We ran HSE06 on r2SCAN+rVV10 geometries on polar orthorhombic (Pca21) ZrO2 with Ce on 6.25% of the cation sites, with the dopants filling adjacent cation planes in turn, normal to the polar phase's b axis (stress-free, Zr30Ce2O64 cell, uniform polarization reversal with the polar and spacer layers swapping roles) and found that its calculated energy band gap (at the transition state) is 4.18 eV.

When the (100) 180° DW in polar Pca21-phase Hf0.5Zr0.5O2 (with the tetragonal pattern reversed and the polar layers in register, cations ordered in planes that alternate along c, at -1% biaxial strain across the polar axis) is calculated with r2SCAN+rVV10 (remark: not checked against measurements), the calculated energy band gap (of a single domain, on the supercell's k-mesh) is 4.52 eV, the calculated energy band gap (with the walls, on the supercell's k-mesh) is 4.38 eV, the VBM position relative to the single-domain VBM is 0.14 eV and the conduction band edge energy referenced to the single-domain conduction band edge is 0.00 eV.